DFT results

## Ti on the Si site at the coincidence interface between tetragonal MoSi$_2$(110) and Ta-terminated TaN(0001) in the WC structure, one solute atom per 0.71 nm², matched at 4:9 surface cells, rotated by 0.1°, TaN strained by 2.8% and 2.5%
r²SCAN results
remark: not checked against measurements; an idealized interface, with no sites tried inside the TaN
minimum segregation energy over all sites, relative to a substitutional site in bulk MoSi$_2$ (negative if bound): -1.08 eV

## P-for-Si substitution at the CSL interface of tetragonal MoSi$_2$(110) and TiN(111) (N-terminated), one solute atom per 0.71 nm², matched at 4:9 surface cells, rotated by 0.1°, TiN strained by 0.9% and 0.6%
PBEsol results
remark: not checked against measurements; an idealized interface, with no sites tried inside the TiN
minimum segregation energy over all sites, relative to a substitutional site in bulk MoSi$_2$ (negative if bound): -0.49 eV

## Si-site B substitution at the coincidence interface joining tetragonal MoSi$_2$(110) to Ru(0001), substituting for Si 0.3 Å from the interface plane, one solute atom per 1.24 nm², matched at 7:19 surface cells, rotated by 4.2°, Ru strained by 1.6% and 1.3%
r²SCAN results
remark: not checked against measurements; an idealized interface, with no sites tried inside the Ru; the solute relaxes over 1 Å off that site
energy change on moving the solute from a substitutional site in bulk MoSi$_2$ to the segregation site: -0.38 eV

## substitutional Co on an Mo site at the coincidence interface between tetragonal MoSi$_2$(110) and Si-terminated cubic 3C-SiC(111), one solute atom per 0.71 nm², matched at 4:9 surface cells, rotated by 0.1°, SiC strained by -2% and -2.3%
r²SCAN results
remark: not checked against measurements; an idealized interface, with no sites tried inside the SiC
minimum segregation energy over all sites, relative to a substitutional site in bulk MoSi$_2$ (negative if bound): -1.97 eV

## Al substituted for Mo at the coincidence heterointerface between (110)-oriented tetragonal MoSi$_2$ and (110)-oriented bcc Ta, substituting on the most open Mo site, one solute atom per 1.06 nm², matched at 3:7 surface cells, rotated by 24.7°, Ta strained by 1.4% and -3.1%
r²SCAN results
remark: not checked against measurements; an idealized interface, with no sites tried inside the Ta
energy change on moving the solute from a substitutional site in bulk MoSi$_2$ to the segregation site: -1.70 eV

## ruthenium substituting for molybdenum at the (211) twin boundary in C11b MoSi$_2$, substituting on the most compressed Mo site, one solute atom per 0.85 nm²
r²SCAN results
remark: not checked against measurements
energy change on moving the solute from a substitutional site in bulk MoSi$_2$ to the segregation site: -0.27 eV

## As in place of Si at the CSL interface of tetragonal MoSi$_2$(110) with β-Si$_3$N$_4$(0001), substituting on the most compressed Si site, one solute atom per 0.53 nm², matched at 3:1 surface cells, rotated by 29.9°, Si3N4 strained by 3.1% and 2.8%
r²SCAN results
remark: not checked against measurements; an idealized interface, with no sites tried inside the Si3N4
energy change on moving the solute from a substitutional site in bulk MoSi$_2$ to the segregation site: 0.20 eV